DFT results

rutile tin dioxide [P4₂/mnm, No. 136], pressure: 3 GPa by GLLB-SC → CBM effective mass 0.25 m_0 [measured: SnO2 (rutile, P42/mnm) at ambient pressure: electron mass 0.24 m_e]
cristobalite-type BPO4 [I-4], at 1.5 GPa by mBJ → CBM effective mass 0.67 m_0